Calculated properties

Q: What does PBEsol give for NiZnS2 (space group C2/m)?
A: The mean bond length between the Ni site and its 4 nearest neighbours is 2.188 Å.